First-principles data

r²SCAN run on Ti diffusion along the Σ5 (001) twist grain boundary in bcc Mo (remark: this method missed its lab check) finished: segregation energy relative to the most stable site in bulk Mo (negative = favourable) = 0.12 eV